Computed values

formula & symmetry & functional & extinction coefficient κ of the film at a wavelength of 365 nm & film refractive index at 365 nm \\
\hline
PdSi$_{3}$P$_{4}$ & I-42m, #121 & r2SCAN with the gap of HSE06, with independent particles & 2.65 & 3.84 \\
ScHf2Ir2PdBiSb2 & Imm2 & r2SCAN with the gap of HSE06, with independent particles & 2.47 & 3.87 \\